{"formula": "CdHg2Zn2Se5", "sg": "I-4m2", "xc": "r2SCAN+D4", "direction-averaged hole mass mh (harmonic mean) [m0]": 0.134}
{"formula": "dimagnesium titanate", "sg": "P-1", "xc": "r²SCAN", "direction-averaged hole mass mh (harmonic mean) [m0]": 0.930}